First-principles data

Formula, Symmetry, System, Method, Result
perovskite CaHfS3, -, hafnium-on-calcium antisite defect (Hf_Ca), r²SCAN with HSE06 band edges, transition level ε(2+/+) measured from the VBM 2.21 eV; transition level ε(2+/+) measured down from the CBM 0.13 eV; transition level ε(+/0) measured from the VBM 2.30 eV; transition level ε(+/0) measured down from the CBM 0.04 eV
Cr1 N2 Zn1(100) slab, No. 33, "top layer Cr1 N2 Zn1, then Cr1 N2 Zn1", r2SCAN, perpendicular relaxation of the outermost nitrogen atoms away from the slab's central plane -0.11 angstrom; perpendicular relaxation of the outermost chromium atoms away from the slab's central plane -0.08 angstrom; perpendicular relaxation of the outermost zinc atoms away from the slab's central plane -0.33 angstrom